Calculations on CuNi2TeO6 (R3) with DFT-PBE yield a magnetization M of 0.10 μB/atom.
With PET-MAD-S 1.6 (machine-learned potential), we obtain for Rb₄HCl₃ (No. 123) ((100) in-plane biaxial strain of -0.5%) an energy relative to the unstrained structure of 0.169 meV/atom and a mean biaxial stress (tension positive) of -0.153 GPa.
With DFT-PBE, we obtain for Ni₆InAs (No. 123) ((001) in-plane biaxial strain of -0.5%) an energy relative to the unstrained structure of 0.458 meV/atom and a mean biaxial stress (tension positive) of -1.089 GPa.
With DFT-PBEsol, we obtain for ScAlO₃ (No. 8) (uniaxial [100] strain of -2.4%, laterally clamped) a computed E_g of 3.31 eV.
Calculations on Au9Ag2CuIn3 (P3m1) with DFT-PBE yield a length of lattice vector a of 4.597 Å, a c of 16.97 Å, a density of 12.82 g cm⁻³, an average distance from each atom to its closest neighbor of 2.735 Å, a smallest first-neighbour distance of gold of 2.590 Å and a maximum distance from Au to its first-shell neighbors of 3.407 Å.
Calculations on Ag₂CuSn (No. 31) with PET-MAD-S 1.6 (machine-learned potential) yield a volume of 17.3 Å³ per atom.
Calculations on CdHgZnTe3 (Imm2) with SevenNet-l3i5 (machine-learned potential) yield a heat of formation of -0.37 eV atom⁻¹.
Calculations on CdMgGa₄O₈ (No. 216) ((001) in-plane biaxial strain of +2%, no out-of-plane cell relaxation) with HSE06@PBE yield a computed E_g of 3.58 eV.